Within r2SCAN with spin–orbit coupling, BaMgGeSe4 (P21/m) is found to have a valence spin splitting of 0.00 meV, a valence spin splitting coefficient α of 0.00 eV Å, a conduction spin splitting of 0.00 meV and a conduction spin splitting coefficient α of 0.00 eV Å. Within r2SCAN with spin–orbit coupling, ThOTe (P4/nmm) is found to have a valence spin splitting of 0.00 meV, a valence spin splitting coefficient α of 0.00 eV Å, a conduction spin splitting of 0.00 meV and a conduction spin splitting coefficient α of 0.00 eV Å.